Computed values

With DFT (r2SCAN), we obtain for amorphous zinc aluminum indium zirconium oxide (Zn₀.₃₂Al₀.₂₅In₀.₂₅Zr₀.₁₈O₁.₄₃) (remark: a learned potential made the glass) a static dielectric constant of 14.6.

With r2SCAN with HSE06's shift, we obtain for a-SiAlBON (22.6 at.% Si, 10.6 at.% Al, 4.5 at.% B, 51.1 at.% O and 11.2 at.% N) (remark: a learned potential made the glass) a calculated Tauc gap of 5.92 eV and a refractive index at 633 nm of 1.635.

With r2SCAN with HSE06's shift, we obtain for amorphous silicon barium oxide (Si₀.₅₅Ba₀.₄₅O₁.₅₅) (remark: a learned potential made the glass) a calculated Tauc gap of 5.91 eV and a refractive index at 633 nm of 1.662.

With r2SCAN+rVV10, we obtain for amorphous tin silicon gallium zinc oxide (Sn₀.₅₇Si₀.₃Ga₀.₀₈Zn₀.₀₅O₁.₉₁) (remark: a learned potential made the glass) a density of 5.011 g/cm³, a Young's modulus of 90.6 GPa, a mean coordination of the cations of 4.97, a mean bond length of 1.933 Å and a formation energy of -2.08 eV/atom.